LaCuCdAs2 [No. 156] by r2SCAN+rVV10 → bulk elastic modulus 64 GPa
BiAl(BO3)2 [C2] by derived from HSE06, and from the study of self-trapping (r2SCAN+rVV10, with the carrier's self-interaction removed), with any spin-orbit correction → calculated bandgap with any SOC correction, minus the depth of the hole polaron level 2.75 eV
Hg2As3Br [No. 15] by hybrid DFT (HSE06) → calculated bandgap 1.5 eV
V2Cr3Si3(001) surface [No. 72] by DFT (r2SCAN) → surface energy per unit area 2.0 J m-2
chalcopyrite ZnGeP2 [I-42d], neutral Zn vacancy, Zn-rich by DFT (r2SCAN) → E_f 3.2 eV
ZrB(010) surface [No. 63] by DFT (r2SCAN) (remark: on (010), with the saddle 0.22 eV below the gas) → r2SCAN activation energy for NH3 dissociation from the gas phase 0.00 eV
SrMg8Ga4 [No. 139] by BEEF-vdW → average volume per atom 22 Å³/atom
NaCN2H(102) surface [No. 57] by DFT (r2SCAN) → surface energy per unit area 0.2 J m-2